First-principles data

RPBE ΔSCF on r2SCAN+rVV10 geometries run on CoSi₂(111) (bare, Si-Co-Si termination), surface Co atom (bonded to 7 Si, and to Si of the adsorbate; 0.4 Å below the adsorbate-free surface's top heavy atom) beside intact adsorbed SiH2(NMe2)2, surface coverage 0.91 nm⁻² (remark: its lab check passed, but had no case like this; partly dissociated, with a bond stretched by over 18%; its calibration, in a metal, may not carry over) finished: Co 2p3/2 core-electron binding energy (CEBE) from EF on a scale anchored to one measured line = 778.69 eV
RPBE ΔSCF on r2SCAN+rVV10 geometries run on bare Co(0001), surface Co atom (bonded to 9 Co, and to 2 C of the adsorbate; 0.2 Å above the adsorbate-free surface's top heavy atom) beside intact adsorbed acetylacetone (enol), coverage 1.19 per nm² (remark: its lab check passed, but had no case like this; its calibration, in a metal, may not carry over; about the mean of a spin-split line) finished: Co 2p3/2 core-electron binding energy (CEBE) from EF on a scale anchored to one measured line = 778.23 eV